Calculated properties

compound; space group; case; functional; remark; result
FeNb₂S₆; Cm, #8; +1.6% uniaxial strain along [010]; DSH; doubtful: the step to a band edge, which was taken from another method's bands, may not hold here; computed lowest direct band-gap energy E_dir 1.875 eV
Y₂VCo₂; Immm, #71; -; PET-OMat-S (machine-learned potential); -; wavenumber of the lowest-lying optical phonon at the Brillouin zone centre (negative if imaginary) 130.9 1/cm
Ni₆Ag₂SnPb₁₁; Pm, #6; -; HSE06; -; formation energy from the elements 0.06 eV atom⁻¹
Tl₂SnF₂Cl₄; C2/m, #12; -1% biaxial strain in the (001) plane; r²SCAN+rVV10; -; "hole effective mass (harmonic mean over directions) 0.760 mₑ; strain energy 0.564 meV atom⁻¹; average in-plane normal stress (+ tensile, − compressive) -0.250 GPa"
B2 yttrium antimonide; -; -; MS2; -; mean density of states in a window of roughly ±0.2 eV centred on EF 0.824 states/eV per atom
Mo₂Co₂Al; Immm, #71; on the lattice of Ti2Co2Al; HSE06; -; computed band gap 0.00 eV
CsMg3CdP3; Pmm2; -; r2SCAN; -; "hole effective mass (harmonic mean over directions) 1.344 mₑ; Hill-averaged shear modulus GH 21.30 GPa; VRH Young's modulus 52.61 GPa; ν_VRH 0.235; longitudinal acoustic velocity (polycrystalline average) 4.278 km s⁻¹"
Ti₄PbN₂; Cmcm, #63; -; PET-OMAD-S (machine-learned potential); -; atomic volume 13.3 Å³ per atom
Ta₄FeCu₃; P4/mmm, #123; -; r2SCAN; -; "mean density of states in a window of roughly ±0.2 eV centred on EF 1.002 states/eV per atom; Hill-averaged shear modulus GH 48.15 GPa; VRH Young's modulus 133.8 GPa; single-crystal elastic constant C11 237.8 GPa; single-crystal elastic constant C12 199.0 GPa; single-crystal elastic constant C13 170.5 GPa"
Ni₄TiSi₃; Cmm2, #35; -; MACE-MPA-0 (machine-learned potential); without LO-TO splitting; ω_max(Γ) 290 1/cm
TiCu₂Pt; P4/mmm, #123; -; PBEsol; -; "mass density 11.43 g/cm3; average distance from each atom to its closest neighbor 2.607 angstrom; a 3.687 angstrom; lattice parameter c 3.956 angstrom; ⟨d⟩ from the Cu site to its 12 NNs 2.671 angstrom"
U₃O₈ (triuranium octoxide); Cmmm, #65; started as Cmmm; BEEF-vdW; doubtful; "mean density of states in a window of roughly ±0.4 eV centred on EF 0.490 states/eV per atom; spin polarisation of the electronic states near the Fermi level 92.06 %"
Mg₂CdZnO₄; P3m1, #156; +2.4% biaxial strain in the (0001) plane; optPBE-vdW; -; atomic volume 13.7 Å³ per atom
Fe5RhPt2; I4/mmm; +1% biaxial strain in the (001) plane; PBEsol; -; average in-plane normal stress (+ tensile, − compressive) 1.931 GPa
La₃RhTe₂; I4/mmm, #139; on the lattice of La3RhSe2; r2SCAN; -; mean density of states in a window of roughly ±0.2 eV centred on EF 0.739 states/eV per atom
SnIn₄Te₇; P-3m1, #164; -; PBEsol; -; mean density of states in a window of roughly ±0.4 eV centred on EF 0.365 states/eV per atom